Calculated properties

We ran PBEsol on rhombohedral Zn2SnGeO6 (space group R3) and found that its length of lattice vector a is 5.160 Å and its c-axis lattice parameter is 13.58 Å.

When a sheet of As4S3Se3 (space group Cm) (3 layers) is calculated with LDA (remark: doubtful), the CBM depth below vacuum is 4.53 eV.